Crystal; Functional; Remark; Harmonic free energy of adsorption at 10 Pa (200 °C) [eV]; Harmonic free energy of adsorption at 10 Pa (300 °C) [eV]; Harmonic free energy of adsorption at 10 Pa (400 °C) [eV]
adsorbed SiH3OC(CH3)(CHC(CH3)(O)) on Pt(111); r²SCAN+rVV10//rev-vdW-DF2; "the same calculation in rev-vdW-DF2 missed its lab check on binding energies; a lower, chelated state may have been missed"; -0.28; 0.00; 0.28
MoO2F2 on the (110) surface of molybdenum; r²SCAN+rVV10//rev-vdW-DF2; the same calculation in rev-vdW-DF2 missed its lab check on binding energies; -3.17; -2.89; -2.62
AlF3 adsorbed on Ru(0001); r²SCAN+rVV10//rev-vdW-DF2; the same calculation in rev-vdW-DF2 missed its lab check on binding energies; -0.74; -0.50; -0.25
BH2OCH(CH2N(CH3)2)(CH3) adsorbed at the (111) facet of Cu; optB88-vdW//rev-vdW-DF2; the same calculation in rev-vdW-DF2 missed its lab check on binding energies; 0.61; 0.88; 1.15